When a Zn atom (neighbours O at 1.87, 1.99, 2.00 and 2.02 Å; H at 1.84 Å; nearest metal Zn at 2.82 Å; 1.84 Å from the defect) at an O vacancy holding two H (charge +1; as two H on metals; the missing O was bonded to 2 In, 1 Ga and 1 Zn; nearest metals Ga at 2.1 Å, In at 2.2 Å, Zn at 2.3 Å, In at 2.5 Å and Zn at 3.2 Å) in amorphous InGaZnO₄ (a-InGaZnO₄) is calculated with DFT (r2SCAN) (remark: a learned potential made the glass; the structure isn't a minimum in HSE06; the isotropic part lacks core polarization; this form is never the stable one in HSE06), the isotropic ⁶⁷Zn hyperfine coupling is -53.9 MHz, the principal ⁶⁷Zn hyperfine value (smallest in size) is -43.0 MHz, the principal ⁶⁷Zn hyperfine value (middle in size) is -46.9 MHz and the principal ⁶⁷Zn hyperfine value (largest in size) is -71.8 MHz.